amorphous SiO<sub>2</sub> with 4.1×10¹⁴ OH/cm², reaction O-H* + (O)2BCl* → (O)3B* + HCl (later ligand exchange; following O-H* + BCl3 → O-BCl2* + HCl and then O-H* + O-BCl2* → (O)2BCl* + HCl; the grafted B is bonded to two O of the surface), surface cell area 1.45 nm² / ωB97M-V//r2SCAN+rVV10 with a CCSD(T) cluster correction (remark: r2SCAN+rVV10 missed its lab check on barriers; may be largely strain; one patch of a glass that a learned potential made) / energy barrier measured from the start of the path: 2.04 eV / reverse reaction barrier relative to the adsorbed product state: 0.73 eV
Si(111) terminated with one H per outermost Si atom, etch step H2O2(g) → H2O (near the surface, with no covalent bond to it) + O (on its neighbour Si and the site's own Si), with the surface's Si-Si (the named bond) parted (the first reaction of H2O2 near the Si-Si back bond of (*Si)2Si(OH)2; once the site has reacted with 1 H2O), surface unit cell of 1.15 nm² / RPBE//r2SCAN+rVV10 (remark: r2SCAN+rVV10 missed its lab check on barriers; another bond may react more easily) / E(TS) − E(adsorbed state): 0.90 eV / ΔE<sub>TS</sub> (relative to the separated reactants): 0.71 eV / backward reaction barrier: 5.27 eV